CaCuFS in P4/nmm, manganese-on-copper substitution (MnCu), optimal growth conditions for forming the defect
functional: r2SCAN with HSE06 band edges
formation energy with Fermi level in mid gap: 1.35 eV

wadsleyite (dimagnesium silicate), nitrogen-on-oxygen substitution (NO), Wyckoff site 8h, x = 0, y = 0.01, z = 0.26, growth conditions giving the lowest defect formation energy
functional: r2SCAN with HSE06 band edges
formation energy with Fermi level in mid gap: 2.27 eV

Ba₂O₃Sr in Immm, barium self-interstitial (Baᵢ), optimal growth conditions for forming the defect
functional: r2SCAN with HSE06 band edges
remark: further charges may be stable
formation energy with Fermi level in mid gap: 1.93 eV

yttrium oxide fluoride (YOF) in P2₁/c, hafnium-on-yttrium substitution (HfY), optimal growth conditions for forming the defect
functional: r2SCAN with HSE06 band edges
formation energy with Fermi level in mid gap: -0.76 eV

Ca₂Hf₇O₁₆ in R3̄, oxygen self-interstitial (Oᵢ), optimal growth conditions for forming the defect
functional: r2SCAN with HSE06 band edges
formation energy with Fermi level in mid gap: -0.42 eV

Hf₃O₈Si in I4̄2m, antisite hafnium on the silicon sublattice (HfSi), optimal growth conditions for forming the defect
functional: r2SCAN with HSE06 band edges
remark: further charges may be stable
formation energy with Fermi level in mid gap: 0.55 eV

O₄SnTi in I4₁md, aluminum-on-tin substitution (AlSn), optimal growth conditions for forming the defect
functional: r2SCAN with HSE06 band edges
formation energy with Fermi level in mid gap: 0.72 eV

beta-Ga2O3 in C2/m, interstitial P, in the growth that favours it most
functional: r2SCAN with HSE06 band edges
formation energy with Fermi level in mid gap: 0.88 eV

CdCu₂Se₃SnTe in Cm, manganese-on-tin substitution (MnSn), optimal growth conditions for forming the defect
functional: r2SCAN+rVV10 with HSE06 band edges
remark: further charges may be stable
formation energy with Fermi level in mid gap: 1.03 eV

GeLa₂MgO₆ in R3̄, nickel-on-magnesium substitution (NiMg), optimal growth conditions for forming the defect
functional: r2SCAN with HSE06 band edges
remark: further charges may be stable
formation energy with Fermi level in mid gap: -0.04 eV

AsBBa₃O₃ in P6₃/mmc, beryllium-on-boron substitution (BeB), optimal growth conditions for forming the defect
functional: r2SCAN with HSE06 band edges
formation energy with Fermi level in mid gap: -0.10 eV

o-hafnium(IV) oxide in Pca2₁, oxygen self-interstitial (Oᵢ), optimal growth conditions for forming the defect
functional: r2SCAN with HSE06 band edges
formation energy with Fermi level in mid gap: 1.17 eV

Ag₂F₂O₆Se₂Zr in Cmce, vanadium-on-zirconium substitution, in equilibrium with the host's decomposition products
functional: r2SCAN with HSE06 band edges
formation energy with Fermi level in mid gap: 1.41 eV

N₃Sr₂Ta in C2/c, tungsten-on-tantalum substitution (WTa), optimal growth conditions for forming the defect
functional: r2SCAN with HSE06 band edges
formation energy with Fermi level in mid gap: -0.36 eV

Mg2GeO4 in Fd-3m, Al on Ge's site, in the growth that favours it most
functional: r2SCAN with HSE06 band edges
remark: further charges may be stable
formation energy with Fermi level in mid gap: 0.89 eV

barium metagermanate (BaGeO₃) in P2₁2₁2₁, barium self-interstitial (Baᵢ), optimal growth conditions for forming the defect
functional: r2SCAN with HSE06 band edges
remark: further charges may be stable
formation energy with Fermi level in mid gap: 1.81 eV

orthorhombic O₅TiY₂, holmium-on-yttrium substitution (HoY), 4c position, (x, y, z) = (0.12, 0.25, 0.22), growth chemical potentials minimizing the defect's E_form
functional: r2SCAN with HSE06 band edges
formation energy with Fermi level in mid gap: 0.00 eV

zirconium orthogermanate (ZrGeO₄) in I4₁/a, antisite zirconium on the germanium sublattice (ZrGe), optimal growth conditions for forming the defect
functional: r2SCAN with HSE06 band edges
remark: further charges may be stable
formation energy with Fermi level in mid gap: 0.54 eV

LuNbO4 in P2/c, Ti on Nb's site, in the growth that favours it most
functional: r2SCAN with HSE06 band edges
formation energy with Fermi level in mid gap: 0.11 eV

ordered Ba₀.₇₅Sr₀.₂₅O in Cmmm, antisite barium on the strontium sublattice (BaSr), optimal growth conditions for forming the defect
functional: r2SCAN with HSE06 band edges
remark: Its formation energy is below zero at every Fermi level, so either the crystal takes up this defect in bulk, or a competing phase that would limit it isn't listed
formation energy with Fermi level in mid gap: -0.19 eV

αII-oxovanadium(V) phosphate, molybdenum-on-vanadium substitution (Mo_V), optimal growth conditions for forming the defect
functional: r2SCAN+rVV10 with HSE06 band edges
remark: further charges may be stable
formation energy with Fermi level in mid gap: -0.39 eV

GeMgO₆Te in P3̄1c, cobalt-on-magnesium substitution (CoMg), in equilibrium with the host's decomposition products
functional: r2SCAN with HSE06 band edges
formation energy with Fermi level in mid gap: 0.65 eV

karrooite (magnesium dititanate), nickel-on-magnesium substitution (NiMg), optimal growth conditions for forming the defect
functional: r2SCAN with HSE06 band edges
formation energy with Fermi level in mid gap: 0.32 eV

3R-silver indium oxide, magnesium-on-indium substitution (MgIn), in equilibrium with the host's decomposition products
functional: r2SCAN with HSE06 band edges
formation energy with Fermi level in mid gap: 0.83 eV